DFT results

| crystal | space group | case | method | result |
|---|---|---|---|---|
| orthorhombic CaCl2 | Pnnm | (010) surface, 9.7 Å film | r²SCAN | electron affinity 2.17 eV |
| C54 TiGe₂(010) surface | - | 10.7-Å-thick slab | vdW-DF2 | density of states within about 0.2 eV of the Fermi level 0.539 states/eV per atom |